First-principles data

## D019 Mg3Cd, neutral antisite magnesium on the cadmium sublattice (Mg_Cd), 24-atom cell, Cd-rich
r2SCAN+D3(BJ) results
remark: doubtful: it includes the strain energy of another functional's geometry
formation energy E_f: 0.46 eV

## CuAu-type NiPt, (110)-oriented surface, 11.5 Å film
GGA-PBE results
⟨d_NN⟩: 2.609 Å
film thickness measured between the outermost atomic centers: 9.556 Å
shortest interatomic distance: 2.577 Å